Calculated properties

formula  system  functional  shortest Co–O bond distance to the ligand [angstrom]  longest Co–O_lig bond length [angstrom]  r$_{min}$(Co–O$_{water}$) [angstrom]  max. cobalt–water bond length r(Co–O$_w$) [angstrom]
[Co(NO$_3$)$_2$(H$_2$O)$_4$]⁺(aq)  octahedral, singlet, ligand bound by 2 O; ligand, in any protonation state: nitrate  B3LYP-D4/C-PCM with no outer waters  1.905  1.913  1.908  1.931